Within PET-MAD, on structures that it relaxed and DFT didn't, the (0001) surface of Pd12Cu3Sb4 (P63/m) (remark: on (0001), next to Pd) is found to have a dissociation barrier of adsorbed H2 (MLIP, on MLIP-relaxed structures) of 0.09 eV and a MLIP transition-state energy for H2 dissociation on MLIP-relaxed structures of -0.16 eV. a (112)-oriented tetragonal FeRuGe3 surface (P-4c2, no. 116) was studied in PET-MAD, on structures that it relaxed and DFT didn't (remark: on (112), next to Fe), where its dissociation barrier of adsorbed H2 (MLIP, on MLIP-relaxed structures) equals 0.23 eV and its MLIP transition-state energy for H2 dissociation on MLIP-relaxed structures equals -0.66 eV.